DFT results

DFT-r2SCAN gives melt-quenched amorphous Si0.135C0.757N0.108:H (26 at.% H, 2.795 g/cc) (remark: a learned potential made the glass) a DC dielectric constant of 10.8. DFT-r2SCAN predicts that melt-quenched amorphous silicon scandium magnesium oxide (Si0.57Sc0.29Mg0.14O1.715) (remark: a learned potential made the glass) has a formation energy of -3.114 eV atom⁻¹. DFT-r2SCAN gives amorphous Hf58Si30Al12 oxynitride with 43% N (remark: a learned potential made the glass) a DC dielectric constant of 15.7. r2SCAN with HSE06's shift gives melt-quenched amorphous Te-Sb-S (40 at.% Sb and 8 at.% S, balance Te) (remark: a learned potential made the glass; this method failed a lab check: Tauc gap, between like materials) a calculated Tauc band gap of 0.767 eV. r2SCAN with HSE06's shift predicts that amorphous Ge50Sb14S36 (remark: a learned potential made the glass; this method failed a lab check: Tauc gap, between like materials) has a calculated Tauc band gap of 0.429 eV. DFT-r2SCAN gives melt-quenched amorphous Si-Zn-O (cation ratio Si:Zn = 92:8) (remark: a learned potential made the glass) a DC dielectric constant of 4.38. r2SCAN with HSE06's shift predicts that melt-quenched amorphous Hf-Zr-Lu-O (cation ratio Hf:Zr:Lu = 79:11:10) (remark: a learned potential made the glass) has a calculated Tauc band gap of 5.37 eV and a refractive index at a wavelength of 633 nm of 2.108. r2SCAN+rVV10 predicts that melt-quenched amorphous lanthanum titanium niobium oxide (La0.47Ti0.38Nb0.15O1.84) (remark: a learned potential made the glass) has a mass density ρ_m of 5.321 g/cc, a Young's modulus of 103 GPa, an average cation coordination of 6.51, an average bond length of 2.251 Å and a formation energy of -3.52 eV atom⁻¹. r2SCAN with HSE06's shift gives amorphous Si61Al15Mg13B11 oxynitride with 60% N (remark: a learned potential made the glass) a calculated Tauc band gap of 4.98 eV and a refractive index at a wavelength of 633 nm of 1.840. DFT-r2SCAN gives melt-quenched amorphous Sb-S-Se-Ge (26 at.% S, 17 at.% Se and 8 at.% Ge, balance Sb) (remark: a learned potential made the glass) a DC dielectric constant of 23.4. r2SCAN+rVV10 predicts that amorphous Si51C24H13N12 at 2.488 g/cm³ (remark: a learned potential made the glass) has a Young's modulus of 176 GPa, an average bond length of 1.968 Å, a formation energy of -0.0772 eV atom⁻¹ and a scalar pressure of -4.7 GPa. DFT-r2SCAN predicts that melt-quenched amorphous Si:H (43 at.% H, 1.748 g/cc) (remark: a learned potential made the glass) has a DC dielectric constant of 8.57. DFT-r2SCAN gives melt-quenched amorphous Si-Sr-O (cation ratio Si:Sr = 86:14) (remark: a learned potential made the glass) a DC dielectric constant of 5.53. r2SCAN+rVV10 predicts that melt-quenched amorphous SiC (2.694 g/cc) (remark: a learned potential made the glass) has a Young's modulus of 261 GPa, an average bond length of 1.935 Å, a formation energy of 0.203 eV atom⁻¹ and a scalar pressure of -12 GPa. r2SCAN+rVV10 predicts that melt-quenched amorphous HfAlON (21.5 at.% Hf, 17.6 at.% Al, 43.8 at.% O and 17 at.% N) (remark: a learned potential made the glass) has a mass density ρ_m of 7.485 g/cc, a Young's modulus of 169 GPa, an average cation coordination of 5.36, an average bond length of 2.020 Å and a formation energy of -2.92 eV atom⁻¹. r2SCAN with HSE06's shift gives melt-quenched amorphous Te-Ge-Se-Sb (26 at.% Ge, 12 at.% Se and 6 at.% Sb, balance Te) (remark: a learned potential made the glass; this method failed a lab check: Tauc gap, between like materials) a calculated Tauc band gap of 0.632 eV.